Simulation summary

With DD-PBE0 on HSE06 geometries, we obtain for a tellurium–antimony defect pair (Te<sub>Si</sub>–Sb<sub>Si</sub>) in c-elemental silicon (S = 1/2 center, net charge 0, symmetry ~C3v) (remark: the cell is far too small for this state) a total spin-up minus spin-down population of the Sb atoms of 0.01 electrons, a total spin-up minus spin-down population of the Si atoms of 0.96 electrons and a total spin-up minus spin-down population of the Te atoms of 0.03 electrons.